vacancy-ordered double perovskite Rb2SeBr6 (Fm-3m); LDA; theoretical minimum direct band gap: 1.886 eV
rhombohedral Ga₄C (R-3m), +1% equibiaxial strain in (0001); PBE; density of states N(E) averaged over approximately EF ± 0.4 eV: 0.313 states/eV per atom; total energy per atom referenced to zero strain: 0.955 meV/atom; average in-plane stress (tensile positive): 0.887 GPa
cubic perovskite AlLaO₃, uniaxial strain ε = +1% along [110]; LDA; theoretical minimum direct band gap: 3.446 eV; vs experimental value: unstrained AlLaO3 (perovskite, R-3c): band gap 5.6 eV
orthorhombic FeIr₂Sn₃ (Cmmm), lattice fixed to that of FeCo₂Sn₃; AM05; density of states N(E) averaged over approximately EF ± 0.2 eV: 0.843 states/eV per atom; DOS spin polarization near EF: -66.62 %; largest on-site spin moment: 1.280 μ_B
SnReSe4 (P3m1), at 0.5 GPa; LDA; magnetization M: 0.13 μB per atom
hexagonal Sr₃ReH₇ (P6₃/mmc), uniaxial strain ε = -1.5% along [0001]; PBEsol; total energy per atom referenced to zero strain: 1.224 meV/atom; applied uniaxial stress (σ > 0 for tension): -1.458 GPa
monoclinic Pt₄Pd (C2/m), -1% equibiaxial strain in (001); EAM (force field); cell volume per atom: 14.8 Å3/atom
B2 CdAg, lattice fixed to that of MgAg; LAK; density of states N(E) averaged over approximately EF ± 0.2 eV: 0.248 states/eV per atom
TaNb2AsO10 (Pm), at 4 GPa; r²SCAN; theoretical energy band gap: 0.73 eV
MgSe2O5 (C2/c), +2.4% uniaxial strain along [001]; PBEsol; length of lattice vector a: 7.941 Å; lattice constant b: 10.62 Å; c lattice constant: 5.708 Å; density ρ: 4.055 g/cm3; average nearest-neighbour interatomic distance: 1.756 Å; d_min(Mg–first shell): 2.077 Å
orthorhombic Ag₆AlSb (Pmm2), uniaxial strain ε = +2% along [010]; PBE; density of states N(E) averaged over approximately EF ± 0.2 eV: 0.279 states/eV per atom; total energy per atom referenced to zero strain: 0.497 meV/atom; applied uniaxial stress (σ > 0 for tension): 0.341 GPa
Cu (Fm-3m), at 4 GPa; LDA; density of states N(E) averaged over approximately EF ± 0.2 eV: 0.292 states/eV per atom; avg. Fermi velocity vF: 11.06 10⁵ m/s
orthorhombic Zr₃Ag₃Hg₂ (Pmm2), under an applied pressure of 8 GPa; r²SCAN; cell volume per atom: 18.8 Å3/atom
In2Ga2P3As (R3m), +1% uniaxial strain along [0001]; HSE06; theoretical minimum direct band gap: 0.953 eV
monoclinic ordered MnSe₀.₅Te₀.₅ (Cm); PBEsol; magnetization M: 0.00 μB per atom
trigonal ZrSi₅Ge₆ (P3m1); HSEsol; theoretical minimum direct band gap: 1.041 eV
hexagonal CaLiAs (P-62m); PET-OMAD-S (machine-learned potential); minimum optical phonon frequency ω_min at the Γ point (imaginary modes negative): 119.7 cm^-1
orthorhombic ordered Sn₀.₂₅Si₀.₇₅C (Amm2); r²SCAN; orientationally averaged effective hole mass (harmonic average): 0.453 m0
rhombohedral ordered Sc₀.₅In₀.₅N (R-3m), +2.4% equibiaxial strain in (0001); PBEsol; theoretical energy band gap: 1.87 eV
monoclinic ordered Mg₀.₅Cd₀.₂₅Zn₀.₂₅O (C2/m), +2% equibiaxial strain in (100); PBE; theoretical energy band gap: 0.62 eV
monoclinic Cu₂H₂OS (Pm), -0.8% equibiaxial strain in (001); HSEsol; theoretical minimum direct band gap: 1.333 eV
In2Ga3AlN6 (P3m1); SevenNet-l3i5 (machine-learned potential); bulk modulus B: 153 GPa
orthorhombic Al₃PAs₂ (Imm2); PBEsol; bulk modulus B: 77 GPa
CuAu-type Ga₀.₅In₀.₅P; PET-OMat-S (machine-learned potential); cell volume per atom: 23.6 Å3/atom
tetragonal ordered SrZr₀.₅Ti₀.₅O₃ (P4/mmm); SevenNet-0 (machine-learned potential) (remark: without LO-TO splitting); top zone-centre optical mode: 794 cm^-1
Ga5P3As2 (R3m); r²SCAN; orientationally averaged effective hole mass (harmonic average): 0.187 m0
trigonal ordered Mg₀.₅Hg₀.₅Se (P3m1), uniaxial strain ε = -2.25% along [1-100]; r²SCAN; total energy per atom referenced to zero strain: 1.860 meV/atom; applied uniaxial stress (σ > 0 for tension): -0.920 GPa
hexagonal NbAl₅ (P6₃22); PET-MAD-S 1.6 (machine-learned potential); ΔHf: -0.24 eV/atom
monoclinic PtNi₃GeSi₃ (Pm); PBEsol; cell volume per atom: 12.9 Å3/atom
monoclinic TaW₃Mo₂ (Cm), uniaxial strain ε = -2% along [010]; EAM (force field); total energy per atom referenced to zero strain: 6.779 meV/atom; applied uniaxial stress (σ > 0 for tension): -6.667 GPa
orthorhombic Hf₄ZrCN₄ (Imm2), -0.8% equibiaxial strain in (001); r²SCAN; cell volume per atom: 11.7 Å3/atom
tetragonal HfWO₄ (P4/mmm), uniaxial strain ε = +1.5% along [001]; SCAN; density of states N(E) averaged over approximately EF ± 0.2 eV: 0.719 states/eV per atom